F6PtTl2 (space group P-3m1) by BEEF-vdW (remark: without LO-TO splitting) → highest optical phonon frequency at Γ 525 1/cm
NiSiZr (space group P-62m) by r2SCAN → mean atomic volume 15 Å^3/atom